an isolated slab with 6 metal-atom layers built from bulk P21/c Hf0.5Zr0.5O2 in the (-111) orientation (Hf and Zr in alternate planes, bare, doped with 1 Ce for Hf per 44 Å² cell, dopants in the middle layers) was studied in LDA on r2SCAN+rVV10 geometries (remark: not checked against measurements), where its E_sol(Ce) per Ce, fluorite CeO2 absorbed, monoclinic HfO2 expelled equals 0.800 eV per Ce and its absolute change on doping in the vacuum-level difference between the two faces equals 0.08 eV.